Task: estimate the rev-vdW-DF2 result for HCN* ⟶ CH* + N* at the Si-terminated (011) facet of PtSi (lattice constants b < a < c) (remark: the surface itself rearranges; a much lower path may exist).
Answer: carbon-nitrogen distance in the activated complex (bond being broken) 2.13 Å, imaginary frequency of the transition state (magnitude, rigid slab) 355 cm^-1, net charge on the adsorbate at the saddle point (Bader partitioning) -2.92 e and E_ZPE(TS) − E_ZPE(IS) -0.06 eV

Q: What does HSE06 give for Cu at an interstitial site in C in Fd-3m (μ_i = μ_i(pure element) for every species) (remark: a lower state may be missing; not checked against measurements)?
A: The formation energy ΔE_f with the Fermi level at the center of the bandgap is 17.09 eV, the ground-state defect charge for E_F − E_V = E_g/2 is 1 e, the energy of formation for net charge +1 with the electron chemical potential at the VBM is 14.44 eV, the energy of formation for net charge 0 with the electron chemical potential at the VBM is 17.72 eV and the energy of formation for net charge -2 with the electron chemical potential at the VBM is 26.33 eV.

Task: estimate the r²SCAN+rVV10 result for polar orthorhombic (Pca21) Hf0.5Zr0.5O2 with Ge on 3.12% of the cation sites (stress-free, one quasi-random Zr16Hf15GeO64 cell, single domain, axis 1 the long one and 3 along the polarization as counted from fluorite) (remark: not checked against measurements).
Answer: piezoelectric tensor element e33 -1.59 C/m², piezoelectric tensor element e31 -1.88 C/m², piezoelectric tensor element e32 -1.71 C/m², piezoelectric tensor element e15 -0.30 C/m² and piezoelectric tensor element e24 0.74 C/m²

Task: estimate the scalar-relativistic r²SCAN result for the Co + Sr system (two neutral atoms in free space) (lowest electronic state found, head-on collision, vs. center-of-mass energy) (remark: not checked against measurements).
Answer: minimum internuclear distance at a collision energy of 300 eV 0.799 Å, minimum internuclear distance at a collision energy of 1000 eV 0.587 Å and minimum internuclear distance at a collision energy of 3000 eV 0.4075 Å

Task: estimate the ωB97M-V/SMD//B3LYP-D4 result for the fourth transition state in the aqueous cleavage of the Si-O bond of Si(OSiH3)2(OH)-OSiH3 (a cluster model of SiO2) by water (3 further explicit waters, in pure water, associative path; at this point: Si-O breaks).
Answer: Si-O WBO (bond to leaving group) 0.20, partial charge on the central Si from IAO population analysis 1.91 e and IAO charge on the leaving O -0.87 e

Q: What does PBEsol give for polar orthorhombic (Pca21) HfO2 with Y on 18.8% of the cation sites and compensating vacancies on 4.69% of the O sites (stress-free, one quasi-random Hf26Y6O61 cell, single domain, axis 1 the long one and 3 along the polarization as counted from fluorite) (remark: not checked against measurements; the polar phase is strongly distorted)?
A: The elastic constant C11 is 329 GPa, the elastic constant C22 is 389 GPa, the elastic constant C33 is 390 GPa, the elastic constant C23 is 131 GPa, the elastic constant C13 is 111 GPa and the elastic constant C12 is 119 GPa.

Q: What does r²SCAN+rVV10//rev-vdW-DF2 give for SiI4* → SiI3* + I* on Si-terminated TiSi(210) (b < c < a) (remark: not checked against measurements; an adsorbate has partly split)?
A: The reaction energy with each species adsorbed separately is -0.29 eV.

Q: What does PBEsol ΔSCF on r²SCAN geometries give for Si substituting for Zr adjacent to an O self-interstitial in monoclinic ZrO2 (charge -2, on the O site with 3 Zr at 2.05 to 2.16 Å, atom: O with 3 Zr at 2.05 to 2.34 Å and 4 O at 2.44 to 2.65 Å, part of the defect) (remark: such values missed their lab check)?
A: The O 1s XPS chemical shift vs. the mean of all oxygen sites in the defect-free crystal is -1.10 eV.

Task: estimate the B2GP-PLYP-D3(BJ)//ωB97X-D3(BJ) result for the gas-phase dissociative ionization e⁻ + Ir(acac)(CO) → Ir(CO) + acac⁺ (rearranged) + 2 e⁻ (acac: acetylacetonato) (remark: not checked against measurements).
Answer: 0 K thermochemical limit for the reaction 12.02 eV

Task: estimate the rev-vdW-DF2 result for cyclo[C(C(C)(CH3))CHCHC(CH3)CHCH]_ad → cyclo[C(C(C)(CH3))CHCHC(CH2)CHCH]_ad + H_ad on the (0001) surface of Ru.
Answer: carbon-hydrogen distance in the activated complex (bond being broken) 1.41 Å, imaginary frequency of the transition state (magnitude, rigid slab) 638 cm^-1, net charge on the adsorbate at the saddle point (Bader partitioning) -0.85 e and E_ZPE(TS) − E_ZPE(IS) -0.13 eV

Task: estimate the scalar-relativistic ωB97M-V result for the Ne + Cl system (two neutral atoms in free space) (lowest-energy state found, separate α and β spatial orbitals) (remark: unlike r2SCAN's).
Answer: N_α − N_β at R = 0.15 Å 1 and N_α − N_β at R = 0.2 Å 1

Q: What does CCSD(T)//ωB97X-D3(BJ) give for the gas-phase dissociative electron attachment e⁻ + B(OEt) → B⁻ + OEt (remark: not checked against measurements; a structure keeps a stray imaginary mode)?
A: The 0 K thermochemical limit for the reaction is 5.94 eV.

Q: What does CCSD(T)//ωB97X-D3(BJ) give for the gas-phase dissociative ionization e⁻ + MeNHNH2 → CH3NHNH⁺ + H + 2 e⁻ (parent molecule: methylhydrazine)?
A: The 0 K thermochemical limit for the reaction is 10.36 eV.

Q: What does PBEsol (partly with r²SCAN force constants) + T-matrix and Boltzmann transport give for Se on Ge's site in diamond-cubic Ge in Fd-3m (neutral) (remark: the same calculation in r2SCAN missed its lab check; rough, as its electronic state depends on the k-points; the host's gap nearly or wholly closes in this functional; the force constants are rough)?
A: The threshold defect concentration (10% decrease in lattice thermal conductivity κ_lat, 300 K) is 1.5e+19 cm⁻³ and the threshold defect concentration (50% decrease in lattice thermal conductivity κ_lat, 300 K) is 2.3e+20 cm⁻³.

Task: estimate the r²SCAN-D4/SMD//B3LYP-D4 result for the Si(NHSiH3)2F-NHSiH3 + H2SO4 reaction in water (Si–N bond breaking, silicon nitride cluster model) (associative route in 1 M pre-associated etchant with 3 extra explicit solvent waters, an alternative to the lowest-lying route located) (remark: this method missed its lab check; ωB97M-V's Si-N barriers are far below those from measured etch rates).
Answer: overall free-energy barrier ΔG‡ (25 °C, largest climb from the reactants or any earlier minimum) 39.0 kJ mol⁻¹

Task: estimate the r²SCAN+rVV10 result for Zn-Zr codoped zincblende AlN with 16.7% and 16.7% of the cations replaced, respectively (fully relaxed, single Al32Zn8Zr8N48 SQS).
Answer: cell volume normalized per cation site 22.80 Å^3

Task: estimate the HSE06-D3(BJ)//r²SCAN+rVV10 with a ωB97M-V cluster correction result for the reaction SiH2(g) → SiH2* (addition to dangling bonds; the Si atom bridges the two sites) at two bonded surface atoms (bare Ge and bare Ge) on otherwise H-terminated Si(110) (1.25 nm² surface cell) (remark: not checked against measurements; a structure isn't fully relaxed).
Answer: reaction energy from separated reactants to product -2.70 eV

Q: What does rev-vdW-DF2//r²SCAN+rVV10 give for Hf(NEt2)4 adsorbed on amorphous Al2O3 with 7.2 OH per nm² (coverage 0.45 per nm², reacted: HfC16H41N4 (with H from the surface, on O)) (remark: not checked against measurements; one small patch, and a learned potential made the glass; the surface is metastable, as it has a lower form; other products may be lower)?
A: The reactive adsorption energy from the gas (negative if exothermic) is -2.20 eV.

Q: What does ωB97X-D3(BJ) give for the reactant complex of the gas-phase protolysis Ru(C2H5)Cp(CO)2 + HCOOH → Ru(C2H5)(HCOO)(CO)2 + CpH (S = 0)?
A: The Ru-C bond length (bond that breaks during the reaction) is 2.24 Å, the Mayer bond order of the Ru–C bond broken in the reaction is 1.92, the H-O bond length (bond that breaks during the reaction) is 0.98 Å, the Mayer bond order of the H–O bond broken in the reaction is 0.90, the Ru–O distance (bond formed in the reaction) is 3.59 Å and the MBO of the Ru–O bond that forms in the reaction is 0.00.

Task: estimate the r²SCAN+rVV10//rev-vdW-DF2 result for Cu(hfac)2 adsorbed on Al-terminated θ-CuAl2(001) (hfac: hexafluoroacetylacetonate) (remark: the same calculation in rev-vdW-DF2 missed its lab check on binding energies).
Answer: ΔG of adsorption at 200 °C and a pressure of 10 Pa, harmonic adsorbate model -4.98 eV, ΔG of adsorption at 300 °C and a pressure of 10 Pa, harmonic adsorbate model -4.66 eV and ΔG of adsorption at 400 °C and a pressure of 10 Pa, harmonic adsorbate model -4.33 eV

Task: estimate the r2SCAN result for Al substituting for Si in NiSi in Pnma (MnP-type structure, 96-site supercell).
Answer: Bader charge on Al 1.91 e, shortest Al-Ni interatomic distance 2.37 Å, displacement of Al from the ideal lattice site 0.10 Å, nearest-neighbour coordination of aluminum 8, trace of the relaxation volume tensor 1.5 Å^3 and minimum principal value of the elastic dipole tensor P_ij 1.3 eV

Q: What does PBEsol on r²SCAN+rVV10 geometries give for a shorted capacitor of polar (Pca21) Hf0.5Zr0.5O2 (001) between Ti-ended TiN(111) electrodes (8 cation planes thick, ordered alloy, rock-salt TiN strained to fit the film, abrupt single-domain model, polarization counted from cubic fluorite, with 1 O removed for each outermost cation at its top interface, polarized away from the top interface) (remark: not checked against measurements; the film became distorted at an interface; the reference film became distorted at an interface)?
A: The ΔΦ_Bn (top interface, vs. stoichiometric interface) is 0.20 eV.

Q: What does transition-state theory on r²SCAN+rVV10 (no better than guessing on published processes) give for the initial uptake of MoCl5 with no inhibitor on H-Si(100) (2×1, singly terminated dimer atoms) relative to a-SiO2 at a surface OH coverage of 4.1 nm⁻² (gas-phase precursor at a pressure of 10 Pa) (remark: this method missed its lab check on sticking probabilities; first steps on ideal surfaces, not a film's selectivity; one patch of a glass that a learned potential made; the slab has a lower form; this approach missed its lab check on selectivity; uptake on SiO2 may be too low)?
A: The log10 of the ratio of the uptake rate on H-terminated Si to that on SiO2 at 250 °C is -3.8, the log10 of the ratio of the uptake rate on H-terminated Si to that on SiO2 at 400 °C is -2.9 and the log10 of the ratio of the uptake rate on H-terminated Si to that on SiO2 at 550 °C is -2.3.

Q: What does RPBE//rev-vdW-DF2 give for the C(CCH)CHCHCHCHCH ring adsorbed on Mo(110) (remark: the same calculation in rev-vdW-DF2 missed its lab check)?
A: The adsorption energy E_ads (negative = bound) is -3.50 eV and the energy of formation from CH4(g) and H2(g) is 8.25 eV.